Computed values

Within r²SCAN+D3(BJ), ScZnGaO4 (Imma, #74) is found to have an energy of formation of -2.60 eV per atom.